Rb₄OsO₄ (C2/m, No. 12) by vdW-DF-cx → net magnetization 0.22 μB per atom